second saddle point along the aqueous acid-hydrolysis pathway for In-As bond scission in In(OH)2(H2O)-AsH2 by H3O⁺ (InAs cluster model), 1 further explicit water, etchant at 1 mol/L, hydrolysis; at this point: In-As breaks | B3LYP-D4/C-PCM | r(In–As_leaving): 3.595 Å | unsigned wavenumber of the imaginary mode: 68 cm⁻¹
reaction Ni(EtCp)2(g) + 14 O2(g) → Ni(s) + 14 CO2(g) + 9 H2(g) | RPBE//rev-vdW-DF2 (remark: this method missed its lab check, putting depositions too far uphill) | electronic energy change of the reaction, ΔE: -54.84 eV | reaction free energy ΔG(T = 200 °C, p_i = 1 bar for each gas): -60.17 eV | reaction free energy ΔG(T = 300 °C, p_i = 1 bar for each gas): -61.02 eV | reaction free energy ΔG(T = 400 °C, p_i = 1 bar for each gas): -61.91 eV